DFT results

- ordered Cd0.75Zn0.25S (P-43m, #215), carriers: holes: PBEsol, with the gap widened to HSE06's electronic part of the relative permittivity after widening the bandgap to that of HSE06 5.3, static permittivity εs (HSE06-corrected band gap) 9.0
- Ba3AlAs3 (Cmce, #64): PBEsol, with the gap widened to HSE06's electronic part of the relative permittivity after widening the bandgap to that of HSE06 8.5, static permittivity εs (HSE06-corrected band gap) 22.2
- MgZrN2 (I41/amd, #141): PBEsol, with the gap widened to HSE06's electronic part of the relative permittivity after widening the bandgap to that of HSE06 7.8, static permittivity εs (HSE06-corrected band gap) 54.2
- cubic ZnTe: PBEsol, with the gap widened to HSE06's electronic part of the relative permittivity after widening the bandgap to that of HSE06 7.5, static permittivity εs (HSE06-corrected band gap) 10.2